Computed values

V_O + N near the interface of a-HfO2 on a-SiO2, 5.5 Å into the amorphous HfO2 from interface 1 | HSE06 hybrid DFT (remark: one site in one model; shallow levels aren't counted; the passivant doesn't stay bonded at the defect; the defect moves or rebonds away from this site; includes a wider rearrangement of the stack; a more oxidized form may be more stable) | preferred charge state for a Fermi level at the valence band top of amorphous HfO2: 5 e | equilibrium defect charge in the n-type limit, EF = EC of amorphous HfO2: -1 e
extra O atom at an interstitial site near the amorphous HfO2/amorphous Al2O3 interface, 4.4 Å into the amorphous HfO2 from interface 2, bonded to 1 Hf + 2 O at charge +2, bonded to 3 Hf at charge -2 | TASK (remark: one site in one model; shallow levels aren't counted) | preferred charge state for a Fermi level at the valence band top of amorphous HfO2: 0.00 e | equilibrium defect charge in the n-type limit, EF = EC of amorphous HfO2: -2 e